Calculated properties

ScGaN2 [P3m1], (11-20) surface, 6.7 Å film by PBEsol -> ionization energy 4.48 eV
Hf3C2N [I4/mmm], (001) surface, 20.6 Å film by LDA (VWN) (remark: doubtful: it includes the strain energy of another functional's geometry) -> surface energy 2.15 J/m²
silver hafnium antimonide AgHf$_{2}$Sb$_{3}$ [P-4m2, #115], niobium substituting for hafnium, on 1 of 8 sublattice sites by SevenNet-l3i5 (machine-learned potential) -> substitution energy 1.00 eV
Co-Ni-Al compound CoNiAl$_{2}$ [P4/mmm, #123], (110) face, film 9.9 angstroms in thickness by MEAM (force field) -> surface energy 1.49 J/m²
ordered In$_{0.2}$Ga$_{0.4}$Al$_{0.4}$As (010) [Cm, #8], film 8.2 angstroms in thickness by r²SCAN (remark: doubtful: it includes the strain energy of another functional's geometry) -> surface energy 0.71 J/m²
indium aluminum phosphide In$_{5}$AlP$_{6}$ [Pm, #6] by HSE06@PBE -> calculated band gap 1.44 eV
ordered Sn$_{0.25}$Ge$_{0.75}$Se [P2$_{1}$/m, #11], nanosheet, 2L by LDA -> hole mass (harmonic mean over directions) 0.265 m_e
BiSbSeTe$_{2}$ [C2/m, #12], nanosheet, 3L by r2SCAN+rVV10 -> ionization energy 4.95 eV
ordered In$_{0.5}$Al$_{0.5}$N [R-3m, #166], carbon substituting for nitrogen, on 1 of 14 sublattice sites by PBE -> lattice constant a 3.115 Å, lattice constant c 15.45 Å, mean distance from the doped site to its 6 nearest neighbours 2.217 Å, change in volume per atom 0.968 %
ordered SrZr$_{0.5}$Ti$_{0.5}$O$_{3}$ [I4/m, #87], nitrogen substituting for oxygen (4-fold site), doped with 16.7% nitrogen by TPSS -> net spin moment of the cell 1 μB, largest spin moment on one atom 0.582 μB
ordered Mg$_{0.25}$Cd$_{0.5}$Zn$_{0.25}$S [Cm, #8] by PBEsol+D3 -> calculated smallest direct gap 1.801 eV
CoNiGeSi (010) [Pmn2$_{1}$, #31], film 16.0 angstroms in thickness by PW91 -> work function 4.72 eV
tin platinum selenide SnPtSe$_{4}$ [P2/c, #13], nanosheet, 2L by PBE -> calculated band gap 0.93 eV
BiAsO4 [I41/a], neutral Cu interstitial, 24-atom cell by PBEsol -> largest shift of a host atom 0.452 Å
ordered Mg$_{0.5}$Zn$_{0.5}$SiO$_{3}$ [R3, #146] by SevenNet-0 (machine-learned potential) -> shear modulus (Hill average) 87.59 GPa, Young's modulus (Hill average) 225.8 GPa, elastic constant C11 396.1 GPa, elastic constant C12 147.9 GPa, elastic constant C13 69.88 GPa, elastic constant C33 282.8 GPa
aluminum gallium nitride Al$_{5}$GaN$_{6}$ [P31m, #157] by LDA -> hole mass (harmonic mean over directions) 0.694 m_e